Compound & Symmetry & Functional & Atomic volume [Å^3/atom] \\
\hline
InPt$_{4}$Ba & F-43m, No. 216 & r²SCAN & 19.7 \\
Al$_{8}$YLa$_{3}$ & P3m1, No. 156 & r²SCAN & 22.0 \\